Q: What does PBEsol on HSE06 geometries give for Co_{B} in c-BN (charge 0, spin 1, about Cs symmetry, nucleus: N with 3 B at 1.51 to 1.55 Å and 1 Co at 1.78 Å, 1.78 Å from the atom with the most spin, mean of 2 alike)?
A: The isotropic ¹⁴N hyperfine coupling a is 1.97 MHz, the axial ¹⁴N hyperfine coupling b (A∥ = a + 2b) is 2.72 MHz, the quadrupole coupling eQVzz/h of ¹⁴N is -0.67 MHz and the net spin on the atom (in its Voronoi cell) is 0.098 electrons.

Task: estimate the RPBE on r2SCAN geometries result for the recoil ejection of Ag from the surface of bare Ag(100) (kick along the outward normal to the Ag atom, which has 8 Ag-Ag bonds to the surface and is outermost, 1.33 nm² cell at 0 K) (remark: the same calculation in r2SCAN missed its lab check on differences between elements' cohesive energies).
Answer: frozen-atom removal energy (to take neutral Ag far away with every atom frozen) 2.27 eV

Task: estimate the DD-r2SCAN result for Sb_{Y} in cubic Y2O3 (6-fold O-coordinated Y site, mean distance 2.28 Å, total magnetic moment 1 μB for q = -3 and 0 μB for q = -4) (remark: it has rearranged away from the named sites; one charge is never the lowest (negative U); the same atoms are lower as another defect; such values missed their lab check).
Answer: relaxation energy (charge -3, from the geometry of charge -4) 1.03 eV, Huang Rhys factor (charge -3, from the geometry of charge -4) 33, effective phonon energy (charge -3, along the -3/-4 configuration coordinate) 25 meV, relaxation energy (charge -4, from the geometry of charge -3) 1.09 eV, Huang Rhys factor (charge -4, from the geometry of charge -3) 32 and effective phonon energy (charge -4, along the -3/-4 configuration coordinate) 28 meV

Task: estimate the rev-vdW-DF2 result for diffusion of the interstitial N along the coincidence interface of NiAl(110) with two sheets of graphene (9 surface cells on 20 of graphene, rotated 30°, with graphene strained by 0.8% and -1.2%) (remark: the same calculation in r2SCAN missed its lab check; an idealized interface).
Answer: segregation energy from the same defect in bulk NiAl (negative if bound) -1.54 eV

Q: What does PBEsol ΔSCF on r2SCAN+rVV10 geometries give for a C atom (in C5H5Ru; bonded to H, 2 C and Ru; one of 5 alike) of reacted RuCp2 (split into C5H5Ru (on Rh) and C5H5 (on Rh)) on bare Rh(111) surface (surface coverage 1.01 nm⁻²) (remark: its lab check passed, but had no case like this; other products may be lower)?
A: The core-level C 1s binding energy (from the Fermi level, calibrated to one measured line) is 284.56 eV.

Q: What does r2SCAN+rVV10 give for the reaction Si3H8(g) → Si3H7* + H* (dissociative adsorption) at facing atoms of two dimer rows (bare Si and bare Si) on clean (001) surface of silicon with 2×1 periodicity (surface cell area 2.36 nm²) (remark: this method missed its lab check on barriers; no saddle was found; the barrier from the intact adsorbed state is unknown)?
A: The activation barrier (from the start of the path) is 0.00 eV.

Q: What does LAK on r2SCAN geometries give for an O atom (bonded to 2 In, 1 Ga and 1 Zn; 3.57 Å from the defect) at an O vacancy with one H 3.2 Å away (charge -1; as H on metal; the missing O was bonded to 3 In and 1 Ga; the metals nearest to the vacant site are Zn at 1.4 Å, In at 1.8 Å, In at 2.3 Å, Ga at 3.0 Å and Ga at 3.5 Å) in low-density amorphous InGaZnO4 (5.53 g/cm³) (remark: such values missed their lab check; a learned potential made the glass; metals trap two of the electrons, and in HSE06 such forms are almost never as stable as charge +1; includes a lasting rearrangement of the glass)?
A: The quadrupole coupling C_Q of ¹⁷O is -1.66 MHz.

Task: estimate the HSE06 on r2SCAN+rVV10 geometries result for layered hexagonal GaN co-doped with 16.7 cat% Zn and 16.7 cat% Ti, held flat (epitaxial constraint: wurtzite-phase (0001), biaxial strain +2%, single quasirandom configuration, Ga32Zn8Ti8N48) (remark: not checked against measurements).
Answer: highest filled level relative to the wurtzite film's (aligned at the anions) 0.27 eV and lowest empty level relative to the wurtzite film's (aligned at the anions) -0.15 eV

Task: estimate the r2SCAN with half a core hole result for an O atom (neighbours Ga at 1.92 Å (which has 3 O), In at 2.19 Å (6 O), In at 2.21 Å (5 O), In at 2.42 Å (6 O); 2.7 Å from the defect) at an O vacancy (charge 0; the missing O was bonded to 2 In and 2 Ga; nearest metals Ga at 1.6 Å, Ga at 1.7 Å, In at 2.6 Å, In at 2.8 Å and Ga at 3.4 Å) in a-InGaO (In:Ga = 2:1) (1 eV broadening, energies calibrated against the measured ZnO peak) (remark: not checked against measurements; a learned potential made the glass; includes a lasting rearrangement of the glass).
Answer: peak cross-section of the O K-edge absorption (1st of 4 peaks) 1.19 Mb, peak cross-section of the O K-edge absorption (2nd of 4 peaks) 0.71 Mb, peak cross-section of the O K-edge absorption (3rd of 4 peaks) 0.67 Mb and peak cross-section of the O K-edge absorption (4th of 4 peaks) 0.46 Mb

Q: What does HSE06 on r2SCAN geometries give for a Zn atom (bonded to 4 O and 1 H; to 4 O without the defect; 2.12 Å from the defect) at interstitial H (charge -1; as H on metal; nearest metals Zn at 1.6 Å, In at 1.9 Å, Zn at 2.1 Å, Zn at 2.6 Å and Zn at 3.2 Å) in a-InZnO (In:Zn = 1:2) (remark: such values missed their lab check; a learned potential made the glass; usually not the lowest form at this charge)?
A: The quadrupole coupling C_Q of ⁶⁷Zn is -20.7 MHz.

Task: estimate the RPBE at r2SCAN's lattice result for a N_{O}-N_{O} pair in rock-salt MgO (charge +2, D2h symmetry, local vibrational mode: the 2nd highest of 2) (remark: its lab check passed, but had no case like this).
Answer: harmonic wavenumber 744 cm-1

Q: What does RPBE//rev-vdW-DF2 give for NH3 adsorbed on Al/Cu-terminated η2-CuAl(001) (axes b < c < a) (remark: the same calculation in rev-vdW-DF2 missed its lab check)?
A: The adsorption energy (negative if bound) is -0.74 eV.

Task: estimate the TASK on r2SCAN+rVV10 geometries result for a shorted capacitor of polar (Pca21) HfO2 (001) between W(110) electrodes (8 cation planes thick, bcc W strained to fit the film, abrupt single-domain model, polarization counted from cubic fluorite, with 1/2 H added for each outermost cation at its top interface, polarized toward the top interface) (remark: the same calculation in HSE06 missed its lab check).
Answer: electron barrier (interface that the polarization points away from) 2.33 eV, electron barrier (interface that the polarization points toward) 2.69 eV, hole barrier (interface that the polarization points away from) 3.52 eV and hole barrier (interface that the polarization points toward) 3.17 eV

Task: estimate the TASK result for an O vacancy near the interface of amorphous ZrO2 on amorphous SiO2 (0.3 Å into the amorphous SiO2 from interface 2, at a site bonded to 1 Si + 2 Zr) (remark: one site in one model; includes a wider rearrangement of the stack; the same calculation in HSE06 missed its lab check).
Answer: transition level above valence band of amorphous ZrO2 (+2/0) 3.90 eV

Task: estimate the HSE06 ΔSCF result for an added Cl atom (bonded to 1 C at 1.77 Å; 0.8 Å into the amorphous SiO2 from the interface at the C face (000-1) of 4H-SiC) at a C dangling bond (backed by three Si) with added Cl (charge 0; 0.1 Å into the 4H-SiC from the interface at the C face (000-1) of 4H-SiC) in a stack of SiO2/4H-SiC (polar faces) (remark: atoms' shifts narrowly missed their lab check; one small model of the interface).
Answer: core-level Cl 2p3/2 binding energy (from the valence band maximum of 4H-SiC, calibrated to one measured line) 198.02 eV

Task: estimate the r2SCAN on HSE06 geometries result for Y on Al's site next to a vacancy of N in wurtzite AlN (P63mc) (charge -1, spin 1, about Cs symmetry, nucleus: N with 4 Al at 1.86 to 1.95 Å, 3.65 Å from the atom with the most spin, mean of 2 alike) (remark: the ground state is unsure; in a test radical the isotropic part was over 25% off the all-electron value).
Answer: isotropic ¹⁴N hyperfine coupling a 14.2 MHz and axial ¹⁴N hyperfine coupling b (A∥ = a + 2b) 1.35 MHz

Task: estimate the r2SCAN meta-GGA result for a freestanding [110]-oriented nanowire, 0.46 nm in diameter, of Al2Sc (#227) (5-atom Al3Sc2 repeat unit) (remark: not checked against measurements; magnetic here, unlike the bulk, perhaps spuriously).
Answer: excess energy over the bulk crystal (0 K, surplus atoms referred to Sc metal) 1.657 eV/atom and excess energy per nominal surface area (0 K, surplus atoms referred to Sc metal) 1.71 J/m²

Q: What does HSE06 hybrid DFT give for H_{As} in zinc-blende InAs (#216) (neutral, H relaxed off-center, resembling a vacancy-interstitial pair) (remark: from a small supercell, whose images affect the defect strongly)?
A: The on-site force constant of H (softest direction) is 1.2 eV/Å², the on-site force constant of H (intermediate direction) is 1.5 eV/Å² and the on-site force constant of H (stiffest direction) is 2.8 eV/Å².

Q: What does PBEsol on HSE06 geometries give for Cr_{Ga} in zinc-blende GaP (charge 0, spin 3/2, about C3v symmetry, nucleus: P with 3 Ga at 2.35 Å and 1 Cr at 2.38 Å, 2.38 Å from the atom with the most spin)?
A: The net spin on the atom (in its Voronoi cell) is 0.025 electrons.

Q: What does DFT (PBEsol) give for antipolar orthorhombic (Pbca) Hf0.5Zr0.5O2 with N on 3.12% of the anion sites and compensating vacancies on 1.56% of the O sites (clamped to the polar phase's (111) plane at +2% biaxial strain, in its own lowest orientation, one quasi-random Hf16Zr16O61N2 cell) (remark: not checked against measurements)?
A: The energy relative to the polar Pca21 film is -3.8 meV per formula unit.

Q: What does HISS give for a Vac_{As}-N_{As} pair in zinc-blende GaAs (#216) (overall spin moment 0 μB when the defect charge is +1, 1 μB when it is 0) (remark: one charge is never the lowest (negative U); such values missed their lab check)?
A: The relaxation energy (charge +1, from the geometry of charge 0) is 0.56 eV, the Huang Rhys factor (charge +1, from the geometry of charge 0) is 35, the effective phonon energy (charge +1, along the +1/0 configuration coordinate) is 16 meV, the relaxation energy (charge 0, from the geometry of charge +1) is 0.57 eV, the Huang Rhys factor (charge 0, from the geometry of charge +1) is 35 and the effective phonon energy (charge 0, along the +1/0 configuration coordinate) is 16 meV.

Task: estimate the RPBE//rev-vdW-DF2 result for atomic Cl adsorbed on Si-terminated CoSi2(111) precovered with 1.3 iPr-amd per nm² (1.49 nm² cell, iPr-amd: N,N'-diisopropylacetamidinate) (remark: the same calculation in rev-vdW-DF2 missed its lab check on clean surfaces).
Answer: adsorption energy (negative if bound) -2.85 eV

Q: What does ωB97X-D3(BJ) give for the gas-phase formation of MoO2(CH3)2 and Al(CH3)2Cl from MoO2(CH3)Cl and Al(CH3)3 via ligand exchange?
A: The transition-state entropy at 298 K and 1 bar (relative to the separated reactants, singlet path) is -185.9 J/(mol K) and the zero-point contribution to the transition-state enthalpy (relative to the separated reactants, singlet path) is 7.6 kJ/mol.

Q: What does rev-vdW-DF2 give for the band of the Si-O stretch of OH bonded to Si (mixed with the motion of the slab's own bonds; the lower in wavenumber of 2 such; one mode per cell) at the reacting site before the step O-H* + (O)2Hf(C5H5)(NMe2)* → (O)3Hf(C5H5)* + HNMe2 (earlier: HfCp(NMe2)3 binds at O-H and loses NMe2 as HNMe2, then the grafted group loses NMe2 as HNMe2 to another O-H) on amorphous SiO2 surface with 4.1 OH groups per nm² (1.5 nm² supercell) (remark: one small patch, and a learned potential made the glass)?
A: The mean length of the stretching bonds is 1.638 Å.